DFT (r2SCAN) predicts that the (321) surface of Co2B (I4/mcm) has a surface energy of 2.79 J/m².
DFT (r2SCAN) predicts that the ZrFe3Si2 (30-31) surface (P6/mmm) has a surface energy of 2.29 J/m².
r²SCAN+rVV10 gives the Zr6CN3 (2-1-13) surface (R3) a surface energy of 2.20 J/m².
DFT (r2SCAN) predicts that the Sr4SnN4 (001) surface (P2_1/c) has a surface energy of 0.79 J/m².
DFT (r2SCAN) gives the NbGeH (21-31) surface (P-6m2) a surface energy of 1.98 J/m².
r²SCAN+U gives the Bi2FeGaO6 (111) surface (P1) (remark: may be polar) a surface energy of 0.91 J/m².
DFT (r2SCAN) predicts that the K3TbF6 (10-1) surface (P2_1/c) has a surface energy of 0.36 J/m².
DFT (r2SCAN) gives the (001) surface of Ca5Hg3 (I4/mcm) a surface energy of 0.54 J/m².
DFT (r2SCAN) predicts that the Zr10In3Bi3 (10-10) surface (P-62m) has a surface energy of 1.37 J/m².
DFT (r2SCAN) predicts that the (111) surface of CeV2O5 (Pbam) has a surface energy of 1.15 J/m².
DFT (r2SCAN) predicts that the SmNi2As2 (105) surface (I4/mmm) (non-spin-polarized) has a surface energy of 0.87 J/m².
r²SCAN+rVV10 gives the MgHg2Cd2Te5 (001) surface (I-4m2) (remark: may be polar) a surface energy of 1.06 J/m².
DFT (r2SCAN) predicts that the Gd5Ru2O12 (11-2) surface (C2/m) has a surface energy of 1.03 J/m².
DFT (r2SCAN) predicts that the Fe3InGe2 (10-10) surface (P6/mmm) has a surface energy of 1.39 J/m².
DFT (r2SCAN) gives the PbNiF6 (01-15) surface (R-3) a surface energy of 0.57 J/m².
r²SCAN+rVV10 gives the AgHg2GaS4 (010) surface (Pmn2_1) a surface energy of 0.33 J/m².